With ωB97M-V//ωB97X-D3(BJ), we obtain for the reactant-complex minimum on the gas-phase potential energy surface for Si(CH₃)₃(OCH₃) + SiF(OH)(OSiH₃)₂ → Si(CH₃)₃(OSiF(OSiH₃)₂) + CH₃OH (singlet; second reactant: a molecular model of a silanol beside a fluoride; surface modeled: silica) (remark: not checked against measurements) an enthalpy relative to the separated reactants at 298 K of -40.1 kJ/mol.

With optB88-vdW//r²SCAN+rVV10, we obtain for the reaction [C4H9S]* + MoO2Cl2 → Cl* + [C4H9S]MoO2Cl* at a full inhibitor layer of butanethiol (bound by BuSH → C4H9S* + ½ H2; 5.7 per nm²), less one molecule per cell, on bare Ru(0001) slab (1.57 nm² surface unit cell) (remark: not checked against measurements; from a constrained structure, not a true saddle; the top may be a constrained point on the way into the layer) a transition-state energy relative to the separated reactants of -0.08 eV.